Calculated properties

With LAK, we obtain for vacant O site in a stack of non-crystalline Ta₂O₅ between TiN(001) contacts with 5.2×10¹⁴ more O atoms per cm² (distance to the outermost electrode plane 2.0 Å, interface 1, neighbours: 1 Ta, 1 Ti, sheet density 8.6×10¹³ cm⁻²) (remark: one site in one model; only its sign was checked against measurements) a shift of the electron barrier (positive if the effective work function rises) of -0.03 eV. Calculations on the N dopant at the O site of amorphous In-Ga-O with cation ratio In:Ga = 1:1 (replacing O that was bonded to Ga at 1.89, 1.92 and 2.20 Å and In at 2.16 Å, Fermi energy at the conduction band edge, with respect to ½N₂ and ½O₂) with HSE06 (relaxed in HSE06) (remark: a learned potential made the glass; not checked against measurements, and a related check on crystals missed; one site in one model) yield a formation energy (charge 0) of 4.97 eV and a formation energy (charge -1) of 3.81 eV. With r2SCAN meta-GGA, we obtain for a Zn atom (neighbours O at 1.89, 1.99 and 2.01 Å; nearest metal Ga at 2.91 Å; 1.77 Å from the defect) at an O vacancy (charge +1; the missing O was bonded to 2 Ga and 1 Zn; nearest metals Zn at 1.8 Å, Ga at 1.9 Å, Ga at 2.3 Å, Ga at 2.9 Å and Ga at 3.6 Å) in amorphous In-Ga-Zn oxide (In:Ga:Zn = 1:2:1) (remark: a learned potential made the glass; this form is never the stable one in HSE06) a net s spin on the atom (in its PAW sphere) of 0.026 electrons, a net p spin on the atom (in its PAW sphere) of 0.039 electrons and a net d spin on the atom (in its PAW sphere) of 0.014 electrons. Calculations on CHCH₂CCCHCHC adsorbed on the Ir (211) facet with RPBE//rev-vdW-DF2 (remark: the same calculation in rev-vdW-DF2 missed its lab check) yield a formation energy (against CH4(g) and H2(g)) of 8.83 eV. With r2SCAN+rVV10, we obtain for AlCl₃ adsorbed on a β-Si₃N₄(0001) surface terminated with 6.0 NH₂ nm⁻² and 6.0 NH nm⁻² (0.67 intact molecules per nm²) (remark: not checked against measurements; counts from the monomer, though the vapour can be largely dimers) an adsorption energy (negative if bound) of -2.40 eV. Calculations on Si–Ge bond cleavage in SiHF₂-GeH₃ (a cluster model of SiGe) by HF in aqueous solution (3 additional explicit water molecules, 1 M etchant, associative mechanism) with r2SCAN-D4/SMD//B3LYP-D4 (remark: this method missed its lab check; in ωB97M-V/SMD it lies below a neighboring minimum, so is no barrier from that side) yield a Gibbs energy of the first transition state relative to the separated reactants (Si-F forms and H transfer, 25 °C) of 24.0 kJ/mol. Calculations on a surface Si atom (bonded to 2 O and C, and to F of the adsorbate; 0.4 Å below the adsorbate-free surface's top heavy atom) beside reacted XeF2 (split into Xe (with no bond to the surface), CH3F (with CH3 from the slab, with no bond to the surface) and F (on Si)) on amorphous SiO₂ bearing 4.1 silicon-bound CH₃ groups per square nanometer (coverage = 0.69/nm2) with HSE06 ΔSCF on r2SCAN+rVV10 geometries (remark: its lab check passed, but had no case like this; one small patch, and a learned potential made the glass; other products may be lower) yield a core-level Si 2p3/2 binding energy (from the vacuum level of the adsorbate-free surface, calibrated to one measured line) of 107.85 eV and a core-level Si 2p3/2 binding-energy shift (relative to the substrate's own line) of -0.25 eV. With ωB97M-V//ωB97X-D3(BJ), we obtain for the reaction GaO(OH)⁺(g) → GaO(g) + OH⁺(g) (remark: not checked against measurements) a dissociation energy at 0 K of 6.78 eV. With RPBE, we obtain for pseudomorphic Os on the bare Ti-face of TiN(111) (remark: the same calculation in r2SCAN+rVV10 missed its lab check on wetting; the slab's magnetism may be an artefact) an energy per atom to add monolayer 1 from the unstrained bulk metal (negative if it wets) of 0.07 eV, an energy per atom to add monolayer 2 from the unstrained bulk metal of 0.74 eV, an energy per atom to add monolayer 3 from the unstrained bulk metal of 0.26 eV, a change in surface energy from the first monolayer, against the bulk metal of 0.15 J/m² and a binding energy per atom of the first monolayer against free atoms (positive if bound) of 7.52 eV. Calculations on Rh single atom + V_S(top) in free-standing GaS monolayer (where the adatom comes to rest after approaching the upper face) with r2SCAN+rVV10 (remark: this method missed its lab check) yield a height above the sheet's mid-plane of 2.40 Å. With HSE06 hybrid DFT, we obtain for wurtzite AlN with Zn on 4.17% of the cation sites and Ti on 4.17% of the cation sites (stress-free, one quasi-random Al44Zn2Ti2N48 cell) a static permittivity perpendicular to c (at fixed strain) of 8.16 and a static permittivity along c (at fixed strain) of 9.88. With CCSD(T)//ωB97X-D3(BJ), we obtain for gaseous OPh (name: phenoxyl radical) (remark: not checked against measurements) a vertical ionization energy of 8.60 eV, a vertical electron affinity of 2.16 eV and an anion vertical detachment energy of 2.31 eV. Calculations on adsorbed SiH₂Cl₂ on clean GaN(101̄0) (1.01 intact molecules per nm²) with RPBE-D3//r2SCAN+rVV10 (remark: not checked against measurements; at best metastable, as a reacted form is lower in r2SCAN+rVV10) yield an adsorption energy (negative if bound) of -0.56 eV. With ωB97M-V/C-PCM//B3LYP-D4, we obtain for the aqueous cleavage of the Si-Si bond of SiF-Si at a corner of a ten-atom cage cut from silicon and capped with H, as on a (111) face (a cluster model of silicon) by HF (3 additional explicit water molecules, 1 M etchant, associative mechanism) (remark: this method missed its lab check; no saddle was found, so a constrained structure stands in for it) a Gibbs energy of the second transition state relative to the separated reactants (Si-Si breaks, 25 °C) of 106.5 kJ/mol. Calculations on the reaction Ni(CH2CCH2)* → Ni* + CH2CCH2* on Ni-terminated δ-Ni2Si(100) (axes b < a < c) with harmonic transition-state theory on r2SCAN+rVV10//rev-vdW-DF2 (remark: the same calculation in rev-vdW-DF2 missed its lab check on barriers) yield a log10 of the forward rate constant in s⁻¹ (200 °C) of 7.4, a log10 of the forward rate constant in s⁻¹ (300 °C) of 8.3, a log10 of the forward rate constant in s⁻¹ (400 °C) of 9.0 and a log10 of the backward rate constant in s⁻¹ (300 °C, per site at unit coverages) of 10.8. With HSE06 (partly with r2SCAN force constants) + T-matrix, we obtain for the Zr_B defect in zinc-blende BP (net charge +1, off-centre Zr in the optimised geometry) (remark: not checked against measurements; from a small supercell, whose images affect the defect strongly) a resonant phonon-scattering frequency of 4.1 THz. Calculations on the reaction O-[C4H12NSi]* + HfCp(NMe2)3 → O-Hf(C5H5)(NMe2)2* + [C4H12NSi]NMe2 (HfCp(NMe2)3 = (cyclopentadienyl)tris(dimethylamido)hafnium) at a full inhibitor layer of bis(dimethylamino)dimethylsilane (bound by SiMe2(NMe2)2 + H* → SiC4H12N* + C2H7N; 1.7 per nm²), less one molecule per cell, on a-HfO₂ (6.7 OH/nm²) (1.19 nm² supercell) with optB88-vdW//r2SCAN+rVV10 (remark: not checked against measurements; from a constrained structure, not a true saddle; one patch of a glass that a learned potential made) yield a transition-state energy (relative to the separated reactants) of 0.44 eV and an activation barrier (from the adsorbed state) of 2.16 eV. Calculations on a two-atom system of uncharged Be and Bi in free space (state: lowest found, energy reference: free atoms) with scalar-relativistic LDA (remark: not checked against measurements) yield an interaction energy (0.15 Å apart) of 9527.2 eV, an interaction energy (0.2 Å apart) of 5322.6 eV, an interaction energy (0.25 Å apart) of 3317.7 eV, an interaction energy (0.3 Å apart) of 2200.3 eV, an interaction energy (0.35 Å apart) of 1508.6 eV and an interaction energy (0.4 Å apart) of 1065.7 eV. With LAK on r2SCAN geometries, we obtain for an O atom (bonded to 1 Ga and 2 Zn at 1.84 to 2.00 Å) in underdense amorphous InGaZnO₄ of density 4.75 g/cm³ (quenched structure 8, no defects) (remark: such values missed their lab check; a learned potential made the glass) a quadrupole coupling C_Q of ¹⁷O of 4.53 MHz. With r2SCAN meta-GGA, we obtain for an In atom (bonded to 5 O; 2.62 Å from the defect) at interstitial H (charge -1; as a hydroxyl; nearest metals In at 2.6 Å, In at 2.6 Å, In at 2.8 Å, In at 2.9 Å and In at 3.0 Å) in amorphous In-Ga-Zn oxide (In:Ga:Zn = 10:1:1) (remark: not checked against measurements; a learned potential made the glass; it may ionize in a larger cell; metals trap two of the electrons, and in HSE06 such forms are almost never as stable as charge +1; includes a lasting rearrangement of the glass; without the cell's charged background, about 0.2 eV higher per unit of positive charge; with the core hole its sign may differ) an initial-state In 1s binding-energy shift (relative to its element's mean in the defect-free film) of -0.07 eV and an initial-state In 1s binding-energy shift (relative to the same atom without the defect) of -0.12 eV. Calculations on the etch step (*C)SiH3 + H(g) → *C• + SiH4(g) (H• breaking the last Si-C back bond, from the Si side; once the site has reacted with 2 H2) on 4H-SiC(0001), with one H on each top Si atom (0.98 nm² cell) with r2SCAN+rVV10 (remark: this method missed its lab check on barriers; a lower path may exist; may include the relief of strain in an etched pit; on the hexagonally stacked one of this polytype's two terraces; other bonds change too; semilocal DFT tends to lower or remove radicals' barriers) yield a reverse barrier (from an intermediate) of 2.38 eV. Calculations on the etch step SF6(g) → F (on 1 Ti) + SF5 (on 1 O) (SF6 breaking its S-F bond) on bare anatase TiO₂(101) surface (1.16 nm² surface cell) with rev-vdW-DF2//r2SCAN+rVV10 (remark: not checked against measurements) yield an activation barrier (from the adsorbed state) of 2.24 eV, a transition-state energy (relative to the separated reactants) of 2.01 eV, a reverse barrier of 3.06 eV and an overall barrier (largest rise from any state to a later one) of 2.24 eV. With HSE06 hybrid DFT, we obtain for a Si dangling bond (backed by two N and one O) with P in place of the Si near the interface of Si4O5N2 on Si(001) (in the amorphous Si₄O₅N₂, 4.1 Å away from interface 1) (remark: one site in one model; shallow levels aren't counted; includes a wider rearrangement of the stack) a stable charge across the gap of Si of 0.00 e. Calculations on a Ga atom (bonded to 4 O at 1.81 to 1.90 Å) in amorphous multicomponent oxide with In, Ga and Zn cations in a mole ratio of 1:1:2 (quenched structure 3, no defects) with LAK on r2SCAN geometries (remark: such values missed their lab check; a learned potential made the glass) yield a quadrupole coupling C_Q of ⁷¹Ga of 30.5 MHz. Calculations on a surface-bound SiH₃ layer on (010)-oriented ScSi with scandium–silicon termination (unit cell with c < a < b) (surface cell area 1.16 nm²) with r2SCAN+rVV10//rev-vdW-DF2 (remark: not checked against measurements) yield a mean formation energy per adsorbate (0.9 per nm², against SiH4(g) and H2(g)) of -1.01 eV, a mean formation energy per adsorbate (1.7 per nm², against SiH4(g) and H2(g)) of -0.94 eV, a mean formation energy per adsorbate (2.6 per nm², against SiH4(g) and H2(g)) of -0.89 eV, a mean formation energy per adsorbate (3.4 per nm², against SiH4(g) and H2(g)) of -0.86 eV, a mean formation energy per adsorbate (4.3 per nm², against SiH4(g) and H2(g)) of -0.83 eV and a mean formation energy per adsorbate (5.2 per nm², against SiH4(g) and H2(g)) of -0.77 eV. With rev-vdW-DF2, we obtain for Cl in place of one Ni atom 3.3 Å below the Ni/Si-terminated NiSi(010) surface (axes b < a < c) (remark: this method missed its lab check on pure metals; metastable, as a structure with a displaced host atom lies lower) a substitution energy (Cl taken from gaseous HCl minus ½ H2, Ni returned to ferromagnetic solid Ni) of 4.78 eV and a segregation energy (from the like site 5.0 Å deep, negative if this site is favored) of -0.30 eV. Calculations on an O atom (neighbours Ga at 1.83 Å (which has 4 O), In at 2.09 Å (5 O), In at 2.15 Å (5 O); 3.02 Å from the defect) at an O vacancy (charge 0; the missing O was bonded to 3 In and 1 Ga; nearest metals Ga at 1.5 Å, In at 1.8 Å, In at 2.4 Å, In at 3.3 Å and Ga at 3.3 Å) in amorphous In-Ga oxide (In:Ga = 3:1) with r2SCAN meta-GGA (remark: not checked against measurements; a learned potential made the glass; with the core hole its sign may differ) yield an initial-state O 1s binding-energy shift (relative to its element's mean in the defect-free film) of -0.16 eV and an initial-state O 1s binding-energy shift (relative to the same atom without the defect) of -0.68 eV. With r2SCAN-D4//ωB97X-D3(BJ), we obtain for the gas-phase dissociative electron attachment e⁻ + AsH2Et → AsH2 + C2H5⁻ (remark: not checked against measurements) a thermochemical threshold energy at 0 K of 2.77 eV. With ωB97M-V//r2SCAN+rVV10, we obtain for the reaction La* + F* + HCOOH(g) → La(HCOO)* + HF(g) at a top La atom (originally bonded to 9 F) on (0001) surface of LaF₃ (1.33 nm² surface cell) (remark: not checked against measurements) a reaction energy of the ligand's uptake of -0.06 eV. With rev-vdW-DF2, we obtain for SiH₃N(CH₃)₂_ad → SiH₂N(CH₃)₂_ad + H_ad on RhSi(011) (MnP-type, Si-terminated, axes b < a < c) (remark: this method missed its lab check; it probably has a faster way to split) an activation barrier from the adsorbed reactant of 0.05 eV and an energy of the transition state relative to the gas-phase reactant of -1.71 eV. Calculations on perovskite-type CaZrO₃ (epitaxial (001) film at +3% misfit strain, monoclinic Cc) with DFT-LDA (remark: not checked against measurements) yield a calculated band gap of 4.33 eV. With ωB97M-V//ωB97X-D3(BJ), we obtain for gaseous AsHPh (name: hydrido(phenyl)arsenic) a As 4p share of the extra electron's orbital in the relaxed anion of 82 %, a C 2p share of the extra electron's orbital in the relaxed anion of 17 % and a root-mean-square radius of the extra electron's orbital in the relaxed anion of 2.2 Å.